Simulation summary

formula; system; theory; remark; result
Fe(110) (Im3̄m) on top of WP₂(010) (Cmc2₁); -; r2SCAN+rVV10; -; "work of separation 3.15 J/m^2; shortest film–substrate distance 2.12 Å; ΔΦ (Fe relative to WP₂) -0.03 eV"
Pd on top of AlGaAs₂(110); -; r2SCAN with HSE06 band edges; "this method failed a lab check: a barrier's change between two contacts on one III–V crystal; this method failed a lab check: a barrier's change between two nitrides or other such compounds on Si or Ge"; "Schottky barrier height for electrons 1.01 eV; Schottky barrier height for holes 0.73 eV"
Nb(110) deposited on Zr-terminated Zr₂SnC(0001); -; r2SCAN+rVV10; -; "work of separation 3.84 J/m^2; work of adhesion (lesser of the work of separation and twice the metal surface energy) 3.84 J/m^2; wetting angle 57 degrees; metal–substrate distance 2.64 Å"
HfW₂(110) (Fd3̄m) on top of AlSb(110) (F4̄3m); -; r2SCAN+rVV10; -; "shortest film–substrate distance 2.65 Å; interface dipole potential -0.05 eV"
ZrSi2 on Ga2AsP(110); -; r2SCAN with HSE06 band edges; "this method failed a lab check: a barrier's change between two contacts on one III–V crystal; this method failed a lab check: a barrier's change between two nitrides or other such compounds on Si or Ge"; "Schottky barrier height for electrons 1.05 eV; Schottky barrier height for holes 0.75 eV"
Ga in place of Si at the interface of Er3Si5(11-21) on Si(001); 0.42×10¹⁴ per cm²; DFT (r2SCAN); "an idealized interface; this method failed its lab check"; "energy change on moving the impurity from bulk silicon to the interface -1.00 eV; bulk-to-interface segregation energy ΔE_seg (Er₃Si₅ bulk reference) -0.07 eV; n-SBH shift relative to the undoped interface -0.01 eV"
ThO₂(111) (Fm3̄m)/SrUO₄(011̄2) (R3̄m) heterojunction; -; r2SCAN+rVV10 with HSE06 band edges; -; "VBM of ThO₂ relative to SrUO₄ -0.07 eV; CBM of ThO₂ relative to SrUO₄ 2.60 eV"
Co₂FeSi(100) (Fm3̄m) on top of ZrSiSe(001) (P4/nmm); -; r2SCAN+rVV10; -; "work of separation 1.83 J/m^2; shortest film–substrate distance 2.26 Å; ΔΦ (Co₂FeSi relative to ZrSiSe) -0.63 eV"